Simulation summary

[HSE06 ΔSCF on r2SCAN+rVV10 geometries] β-Si3N4(0001) surface with 6.0 NH2 and 6.0 NH groups per nm², C atom (in a molecule with no bond to the surface; bonded to 3 H and N; one of 8 alike) of intact adsorbed Sn(NMe2)4, adsorbed at an areal density of 0.67/nm² (remark: its lab check passed, but had no case like this): C 1s core-level binding energy (CLBE, from the surface's pre-adsorption vacuum level, aligned to one measured peak) = 290.49 eV
[r²SCAN] zinc-blende aluminum arsenide (F-43m), Al-site Ni, lowest-energy configuration for each charge state (remark: not checked against measurements): lowest principal value of the defect elastic dipole, q = -2, Fermi energy at the valence-band maximum (expansion positive) = -3.8 eV, elastic dipole P_mid (intermediate eigenvalue, positive for outward expansion of the crystal), charge -2, E_F = VBM = -0.5 eV, maximum principal elastic dipole, charge -2, E_F − E_VBM = 0 (positive for expansion) = -0.5 eV
[LAK on r2SCAN geometries] amorphous oxide with a metal composition of In:Ga:Zn = 10:1:1, H atom (neighbours In at 1.81 Å (which has 5 O); nearest O at 2.51 and 2.70 Å) at interstitial H (charge -1; as H on metal; nearest metals In at 1.8 Å, In at 2.6 Å, In at 2.9 Å, In at 3.0 Å and In at 3.1 Å) (remark: such values missed their lab check, which had only other elements; a learned potential made the glass; the structure isn't a minimum in HSE06; usually not the lowest form at this charge): ²H quadrupole coupling C_Q (eQV_zz/h) = 0.050 MHz, electric-field-gradient (EFG) asymmetry η = 0.04
[binary-encounter-Bethe (BEB) theory on G0W0 levels//ωB97X-D3(BJ)] gaseous HfH2F2, name: difluorodihydridohafnium (remark: not checked against measurements): total EI cross section (12 eV) = 0.0761 Å², total EI cross section (15 eV) = 0.756 Å², total EI cross section (20 eV) = 2.33 Å², total EI cross section (30 eV) = 4.57 Å², total EI cross section (50 eV) = 6.46 Å², total EI cross section (70 eV) = 7.10 Å²